Simulation summary

With LDA, we obtain for ordered Hf₀.₅Ti₀.₅Ge₀.₅Si₁.₅ (C2) (-2.4% (010) biaxial strain) an electronic density of states near the Fermi level (within about 0.2 eV) of 0.335 states/eV per atom.
With GGA-PBEsol, we obtain for rhombohedral Sb (R-3m) an electronic density of states near the Fermi level (within about 0.2 eV) of 0.064 states/eV per atom.
Calculations on Nb2Se3Te (P3m1) (+2% biaxial strain in the (0001) plane) with GGA-PBE yield an electronic density of states near the Fermi level (within about 0.2 eV) of 0.944 states/eV per atom.
Calculations on NbAu (P4/nmm) (lattice parameters set to NbW values) with PW91 yield an electronic density of states near the Fermi level (within about 0.2 eV) of 0.662 states/eV per atom.
With PW91, we obtain for GeSn₆C (Pm) an electronic density of states near the Fermi level (within about 0.2 eV) of 0.241 states/eV per atom.
With GGA-PBE, we obtain for Au an electronic density of states near the Fermi level (within about 0.2 eV) of 0.285 states/eV per atom and an average electron speed at the Fermi level of 13.38 10⁵ m/s.
With GGA-PBEsol, we obtain for PbAlAsSe (P4/mmm) (on the lattice of SnAlAsSe) an electronic density of states near the Fermi level (within about 0.2 eV) of 0.221 states/eV per atom and an average electron speed at the Fermi level of 10.09 10⁵ m/s.
Calculations on HfZrSnSe6 (P3m1) with GGA-PBE yield an electronic density of states near the Fermi level (within about 0.2 eV) of 0.388 states/eV per atom.